Computed values

| formula | symmetry | system | functional | remark | result |
|---|---|---|---|---|---|
| Cu3RhNi | Imm2, #44 | cell parameters taken from CoNiCu3 | PBEsol | - | near-Fermi-level density of states (DOS, window half-width ≈ 0.2 eV) 0.897 states/eV per atom |
| Cr5Ir | P4/mmm | +3% biaxial strain in the (001) plane, other dimensions held | r2SCAN | doubtful | magnetic moment per atom 0.47 μ_B/atom |
| AuSrAs | P-6m2, #187 | at 0.5 GPa | r2SCAN | - | relative volume variation -0.823 % |
| CdTa2O6 | P42/mnm | - | MACE-MPA-0 (machine-learned potential) | - | formation enthalpy -2.65 eV/atom |
| ordered Ti2GaSn2.5Ge0.5 | Cm, #8 | - | TM | - | near-Fermi-level density of states (DOS, window half-width ≈ 0.4 eV) 0.432 states/eV per atom |
| Ni2Ag2TeO6 | C2/m, #12 | - | PBEsol | - | volume 12.3 Å^3/atom |
| W8Ta | I4/mmm, #139 | - | EAM (force field) | - | elastic modulus C44 150.7 GPa; Poisson's ratio (Voigt–Reuss–Hill average) 0.288; longitudinal sound velocity vl (polycrystalline) 5.060 km s⁻¹; isotropic aggregate VS 2.763 km s⁻¹; θD from elastic constants 363.8 K |
| RhIrBa2As2F2 | P-4m2, #115 | - | r2SCAN | - | volume 20.4 Å^3/atom |
| CrZn3 | I4/mmm | spins alternating (001) planes | HSE06 | doubtful: it includes the strain energy of another functional's geometry | total energy with respect to the ferromagnetically initialized calculation 67.82 meV per Cr atom |
| GaIn2Sc9N3 | P-3m1, #164 | cell parameters taken from Ti9In2GaN3 | r2SCAN | - | near-Fermi-level density of states (DOS, window half-width ≈ 0.4 eV) 0.360 states/eV per atom |
| Cu2NiCo | P-6m2, #187 | - | SOGGA | - | magnetic moment per atom 0.44 μ_B/atom |
| Ga3PdRh2La2 | Amm2, #38 | - | PET-MAD-S 1.6 (machine-learned potential) | without LO-TO splitting | highest-frequency Γ mode without LO–TO splitting 236 cm^-1 |
| AuTa4 | Fmmm, #69 | - | MACE-MPA-0 (machine-learned potential) | - | K0 199 GPa |
| MgNiPtTi | F-43m, #216 | - | SevenNet-0 (machine-learned potential) | - | formation enthalpy -0.69 eV/atom |
| Ag3Sr | P63/mmc, #194 | - | RPA@r²SCAN | - | formation enthalpy -0.17 eV/atom |
| Al2PtCo | P21, #4 | -0.75% [100] uniaxial strain | r2SCAN | - | near-Fermi-level density of states (DOS, window half-width ≈ 0.2 eV) 0.215 states/eV per atom; degree of spin polarisation around EF -10.31 %; largest on-site spin moment 1.175 μ_B |
| CrBaF6 | Fm-3m, #225 | 120° spin-spiral state | LDA | - | near-Fermi-level density of states (DOS, window half-width ≈ 0.4 eV) 0.523 states/eV per atom; largest on-site spin moment 1.567 μ_B |
| Hg2PoTe | P4/mmm, #123 | - | PET-MAD-S 1.6 (machine-learned potential) | without LO-TO splitting | highest-frequency Γ mode without LO–TO splitting 112 cm^-1 |
| In4Al2P5As | P3m1 | -0.8% biaxial strain in the (0001) plane | r2SCAN | - | average electron effective mass 0.12 m_0 |
| ordered Ba0.5Sr0.5HBr2 | P1, #1 | P1 ordering, 67% unlike pairs | r2SCAN | - | D_calc 3.977 g/cc; avg. NN distance rNN 2.463 Å; a-axis lattice constant 7.734 Å; b lattice parameter 8.503 Å; c-axis length 11.47 Å |
| CSe2 (carbon diselenide) | P42/mnm, #136 | - | r²SCAN+rVV10+SOC | doubtful | hole effective mass (harmonic mean over directions) 1.014 m_0 |
| Ga7P2AsSb4 | R3m, #160 | - | PBEsol | - | formation enthalpy -0.16 eV/atom |
| ordered InTe0.5Se0.5 | P63mc, #186 | - | PET-MAD-S 1.6+D3(BJ) (machine-learned potential) | - | volume 32.3 Å^3/atom |
| RuTiZrCa3O9 | Amm2, #38 | - | MACE-MPA-0 (machine-learned potential) | - | lowest ω_opt(Γ) (< 0 if imaginary) -130.9 cm^-1 |
| PdAgCo4 | P4/mmm, #123 | - | PET-OMat-S (machine-learned potential) | - | Voigt–Reuss–Hill shear modulus 64.80 GPa; VRH Young's modulus 169.8 GPa; elastic modulus C11 251.9 GPa; elastic modulus C12 77.78 GPa; elastic modulus C13 122.2 GPa; elastic modulus C33 191.5 GPa |
| Au4Ti | I4/m, #87 | (001) in-plane biaxial strain of -2% | HSE06 | - | theoretical band gap Eg 0.00 eV |
| Al8Cu2W | C2/m, #12 | - | PBEsol | - | volume 14.7 Å^3/atom |
| ordered Rb0.5K0.5O3 | C2/m, #12 | - | PBEsol | - | volume 16.9 Å^3/atom |
| NbNiMo4 | Cmmm | on the lattice of NbWMo4 | WC | - | near-Fermi-level density of states (DOS, window half-width ≈ 0.2 eV) 1.262 states/eV per atom |
| LiPtSn | F-43m | - | HSE06 | - | formation enthalpy -0.61 eV/atom |
| AgCa2LiCl6 | R3, #146 | at 1.5 GPa | r2SCAN | - | volume 23.5 Å^3/atom |
| Sc4C3 | I-43d, #220 | - | PET-OMat-S+D3(BJ) (machine-learned potential) | - | volume 13.0 Å^3/atom |